- a-InGaZnO4 obtained at a quenching rate of 3 K ps⁻¹, O atom (bonded to 1 In and 3 Zn; 2.95 Å from the defect) at an O vacancy holding two H (charge +2; as one H on metal and a hydroxyl; the missing O was bonded to 1 In, 1 Ga and 1 Zn; nearest metals In at 2.0 Å, Ga at 2.0 Å, Zn at 2.5 Å, Zn at 2.9 Å and Ga at 2.9 Å): HSE06 on r²SCAN geometries (remark: such values missed their lab check; a learned potential made the glass) ¹⁷O quadrupolar coupling constant C_Q -3.11 MHz